First-principles data

With BLYP, we obtain for the (110) surface of CaLa4Ag5 [P4/mmm] (7.8 Å film) a work function of 1.97 eV.
With r2SCAN meta-GGA, we obtain for a 2D form of ScTe<sub>3</sub> [Cmcm] (1L nanosheet) a work function of 4.72 eV.